* Zr7In3N2 (Cmmm), neutral In vacancy: DFT-r2SCAN M_tot(with vacancy) − M_tot(pristine) 2.01 μ_B
* Rh5CdGa4 (P4/mmm), (111) surface: DFT-r2SCAN specific surface energy 1.66 J/m2
* YZr4N4(310) surface (I4/m): DFT-r2SCAN r2SCAN molecular adsorption energy of H2 -0.19 eV
* ordered Mg1.5Zn1.5Ga4(123) surface (Immm): DFT-r2SCAN work function φ 4.15 eV